According to r2SCAN, CuAu6Ga2 [P-62m] has a bulk modulus B0 of 131 GPa.